Si(100)-(2×1), with one H on each dimer atom, reaction SiH2I2 → SiH2I* + I* (opening one of the surface's Si-Si bonds), 1.18 nm² cell by r2SCAN+rVV10 → Si-Si separation at the saddle point (bond formed in the reaction) 3.08 Å, dTS(I–Si) of the bond formed in the reaction 2.71 Å, dTS(Si–I) of the bond cleaved in the reaction 3.28 Å, transition-state distance of the cleaved Si-Si bond 2.61 Å, lower bound for the imaginary normal-mode frequency of the first-order saddle point 36 1/cm
GaAs (F-43m, #216), O substituting for As at an intrinsic stacking fault (ISF) on (111), charge state +1, relative to its bulk site on the lower-energy side of the polar fault by PBEsol on rescaled r2SCAN geometries (VASP) (remark: not checked against measurements; uncertain by about 0.005 eV from the potential step across the fault) → relative defect energy ΔE at a hexagonal (h) site 0.4 Å from the fault mid-plane towards the anion-polar face -0.034 eV, relative energy of the site with local hexagonal stacking 2.9 Å from the fault midplane on the cation-face side -0.035 eV